DFT results

rutile germanium dioxide, aluminum substituting for germanium paired with gallium substituting for germanium, charge 0, spin 1, about Cs symmetry, nucleus: Ge with 6 O at 1.83 to 1.95 Å, 1.95 Å from the atom with the most spin
functional: DD-PBE0 on HSE06 geometries
remark: the isotropic part lacks core polarization
a_iso(⁷³Ge): 4.33 MHz
⁷³Ge axial hyperfine parameter b (defined by A∥ = a + 2b): 0.15 MHz

monoclinic hafnium oxide (space group P21/c, no. 14), lutetium substituting for hafnium paired with lutetium substituting for hafnium, charge -1, spin 1/2, about C1 symmetry, nucleus: O with 2 Hf at 2.00 to 2.09 Å and 1 Lu at 2.16 Å, 2.81 Å from the atom with the most spin
functional: PBEsol on HSE06 geometries
remark: this charge is never the stable one
isotropic hyperfine parameter a for ¹⁷O: -4.63 MHz
axial component of the ¹⁷O hyperfine tensor, (A∥ − A_iso)/2: -7.66 MHz
quadrupolar coupling constant χ of oxygen-17: 1.14 MHz
atomic spin population (Voronoi partitioning): 0.048 electrons

HfSiO4 (space group I41/amd), P on Si's site next to P on Si's site, charge +1, spin 1/2, about C1 symmetry, nucleus: P with 4 O at 1.60 to 1.68 Å, part of the defect and with the most spin
functional: r2SCAN on HSE06 geometries
remark: this charge is never the stable one
atomic spin population (Voronoi partitioning): 0.478 electrons

pristine RuAl(110), Co atom (bonded to 5 C, and to 2 Al and 2 Ru of the surface) of intact adsorbed CoCp2, coverage 1.00 per nm²
functional: RPBE ΔSCF on r2SCAN+rVV10 geometries
remark: not checked against measurements; partly dissociated, with a bond stretched by over 18%; may be in another magnetic state; at best metastable, as a reacted form is lower; less sure for a transition metal in a compound
core-level Co 2p3/2 binding-energy shift (relative to Co bonded to 7 C in gaseous CoCp(CO)2, after adding the adsorbate-free surface's work function): -3.80 eV